Within optB88-vdW//r2SCAN+rVV10, the reaction MoO2Cl2 → MoO2Cl2* (between the inhibitors) at a full inhibitor layer of 2,2,6,6-tetramethyl-3,5-heptanedione (enol) (bound by Hthd → C11H19O2* + ½ H2; 1.7 per nm²) on clean (100) surface of TiN (in-plane cell area 1.78 nm²) (remark: not checked against measurements; its electronic state is in doubt; the adsorbed precursor is ionized, so this holds only at about one per cell; the top may be a constrained point on the way into the layer) is found to have an activation barrier relative to the adsorbed state of 0.20 eV.
Within HSE06-D3(BJ)//r2SCAN+rVV10, the reaction Si-H* + Hf(NEtMe)4 → Si-Hf(NEtMe)3* + HNEtMe (Hf(NEtMe)4 = tetrakis(ethylmethylamido)hafnium) on Si(100)-(2×1), with one OH and one H on each dimer, and every OH on the same side of the row (1.18 nm² cell) (remark: r2SCAN+rVV10 missed its lab check on barriers; crowded by its periodic images) is found to have an activation barrier relative to the adsorbed state of 0.95 eV and a saddle-point energy relative to the isolated reactants of -0.34 eV.
The reaction O-H* + SiH3(nBu) → O-SiH2(nBu)* + H2 (SiH3(nBu) = butylsilane) on amorphous HfO2 film surface with an areal OH density of 6.7/nm² (in-plane cell area 1.19 nm²) was studied in optB88-vdW//r2SCAN+rVV10 (remark: r2SCAN+rVV10 missed its lab check on barriers; a lower path may exist; one patch of a glass that a learned potential made), where its activation barrier relative to the adsorbed state equals 1.40 eV and its saddle-point energy relative to the isolated reactants equals 0.43 eV.
Within HSE06-D3(BJ)//r2SCAN+rVV10, the reaction Mo(CO)5* + H2 → Mo(CO)4(H2)* + CO on methylated amorphous SiO2 (a model of SiOCH), with 2.8 Si-CH3 and 1.4 OH per nm², carrying the product of Mo(CO)6 → Mo(CO)5* + CO (in-plane cell area 1.45 nm²) (remark: not checked against measurements; one patch of a glass that a learned potential made; the ligand could probably leave far faster unaided; the slab may have a lower form) is found to have an activation barrier relative to the adsorbed state of 1.36 eV and a saddle-point energy relative to the isolated reactants of 1.24 eV.
Within rev-vdW-DF2//r2SCAN+rVV10, the reaction MoCl5 → MoCl4* + Cl* on clean Ru(10-10) (in-plane cell area 0.92 nm²) (remark: r2SCAN+rVV10 missed its lab check on barriers; its electronic state is in doubt; r2SCAN+rVV10's magnetism here may be an artefact) is found to have an activation barrier relative to the adsorbed state of 0.23 eV and a saddle-point energy relative to the isolated reactants of -6.74 eV.
The reaction Co(C5H5)* + H2 → CoH* + CpH on amorphous Si3N4 with 4.3 NH2 and 4.3 NH per nm², carrying the product of N-H* + CoCp2 → N-Co(C5H5)* + CpH (in-plane cell area 1.16 nm²) was studied in r2SCAN+rVV10 (remark: not checked against measurements; a bond of the adsorbed molecule is much longer than in the gas; includes a rearrangement of the surface; its edge-sharing tetrahedra may be unusually reactive; one patch of a glass that a learned potential made; the precursor's own reaction is doubtful; the reference surface relaxed to a lower form; the slab has a lower form), where its activation barrier relative to the adsorbed state equals 0.71 eV.